{"compound": "film of hexagonal Ti2AlC (0001) on face-centered cubic Rh (111)", "method": "r2SCAN+rVV10", "work of separation [J/m²]": 6.04, "shortest distance across [Å]": 2.37, "contact potential [eV]": -0.422}